tetragonal Ru₂CaSiP (#107) (fixed SrRu₂SiP cell) was studied in r2SCAN, where its mean nearest-neighbor separation equals 2.531 Å and its average nearest-neighbor distance at the 22-coordinate Ca site equals 3.509 Å.
orthorhombic Al₅N₂Sb₃ (#44) was studied in r2SCAN (remark: doubtful: two programs disagree under PBEsol), where its mean nearest-neighbor separation equals 2.153 Å, its a-axis lattice constant equals 3.772 Å, its b lattice parameter equals 19.20 Å, its cell length c equals 5.426 Å and its average nearest-neighbor distance at the 4-coordinate Sb site equals 2.638 Å.
Within r2SCAN, MoRu3 (P63/mmc) (on the lattice of MoCo3) is found to have a mean nearest-neighbor separation of 2.519 Å and an average nearest-neighbor distance at the 12-coordinate Ru site of 2.522 Å.
Within HSE06, GaNbO4 (F-43m) (on the lattice of AlNbO4) is found to have a mean nearest-neighbor separation of 1.778 Å and an average nearest-neighbor distance at the 4-coordinate Ga site of 1.774 Å.